Simulation summary

CrTiF5 (space group #15) | r2SCAN+U | magnetization M: 0.00 μB/atom; vs measured: saturation moment per atom 0.254 μB